aminated monoclinic HfO2(001), with 3.8 bridging NH2 and 3.8 bridging OH per nm², band of the O-H stretch of hydrogen-bonded OH bonded to two Hf (4 modes per cell), cell area 1.1 nm² by r²SCAN+rVV10 (remark: such values missed their lab check in r2SCAN+rVV10) => harmonic band position averaged over modes with intensities as weights 3061 cm⁻¹, harmonic frequency ω of the deuterated analog (D for H) 2233 cm⁻¹
the reaction Mo(C6H6)2(g) + 9 CH3OH(g) → Mo(s) + 9 CO(g) + 12 CH4(g) by optB88-vdW//rev-vdW-DF2 (remark: this method missed its lab check, putting depositions too far uphill) => electronic contribution to the reaction energy -0.82 eV, free energy change of the reaction at 200 °C, 1 bar of each gas -9.50 eV, free energy change of the reaction at 300 °C, 1 bar of each gas -11.06 eV, free energy change of the reaction at 400 °C, 1 bar of each gas -12.59 eV
amorphous Al2O3 with 7.2 OH per nm², gain peak (mostly the umbrella of CH3 bonded to Si) in the infrared difference spectrum (after less before, reacting groups only, field normal to the surface, 20 cm-1 line width) of the step O-H* + SiMe3(NMe2) → O-SiMe3* + HNMe2, 1.1 nm² cell by r²SCAN+rVV10 (remark: such values missed their lab check in r2SCAN+rVV10; one small patch, and a learned potential made the glass; the product may have lower forms) => harmonic vibrational wavenumber ν̃ 1263 cm⁻¹
splitting of Al(C2H5)I2* into AlI2* and C2H5* on the Al3Ta(110) surface with aluminum as the outermost layer by harmonic transition-state theory on rev-vdW-DF2 (remark: this method missed its lab check on barriers) => lg(k_fwd/s⁻¹) at 200 °C 5.3, lg(k_fwd/s⁻¹) at 300 °C 6.6, lg(k_fwd/s⁻¹) at 400 °C 7.5, log10 of the reverse rate coefficient in s⁻¹ per surface site at 300 °C, for unit coverages of the reacting species 9.8, log10 of the reactive sticking probability at 300 °C 0.0
InGaZnO4 [P2/m], vacancy of Zn next to interstitial H, with its cations ordered, net spin 1 μB at charge 0 and 0 μB at charge -1 by HISS (remark: one charge is never the lowest (negative U)) => mass-weighted lattice relaxation ΔQ between the 0 and -1 charge states 4.78 amu^½ Å, largest shift in atomic position between the relaxed 0 and -1 charge states 0.38 Å
Ru(Me-amd)2 adsorbed on Ru(10-11), Me-amd: N,N'-dimethylacetamidinate by RPBE//rev-vdW-DF2 (remark: the same calculation in rev-vdW-DF2 missed its lab check) => E_f (vs. Ru(s), CH4(g), NH3(g), H2(g)) 10.34 eV
BI3 adsorption complex on clean Cu(111), undissociated, 1.14 molecules/nm² by rev-vdW-DF2 (remark: the same calculation in r2SCAN+rVV10 missed its lab check; at best metastable, as a reacted form is lower in r2SCAN+rVV10) => binding energy to the surface (negative if bound) -1.91 eV
splitting of surface-bound MoO(NH)(OH) into surface-bound MoO2(NH) and one hydrogen adatom on the (001) face of beta-Mo2N terminated by molybdenum and nitrogen by rev-vdW-DF2 (remark: this method missed its lab check; the program warned about an electronic state) => reaction barrier measured from the adsorbed reactant 0.82 eV